formula  case  functional  remark  log10 of the rate constant of the forward reaction in s⁻¹ at 200 °C  log10 of the rate constant of the forward reaction in s⁻¹ at 300 °C  log10 of the rate constant of the forward reaction in s⁻¹ at 400 °C
the reaction Al(N(CH3)2)3* → Al(N(CH3)2)2* + N(CH3)2* on Al/Ni-terminated NiAl(110) precovered with 3.7 PF3 per nm²  1.64 nm² cell  harmonic transition-state theory on optB88-vdW//rev-vdW-DF2  the same calculation in rev-vdW-DF2 missed its lab check on clean surfaces' barriers; the layer rearranges into a higher form than its reference, and a lower one may exist; may be too fast, as any rise to the separated fragments isn't counted  3.5  5.2  6.4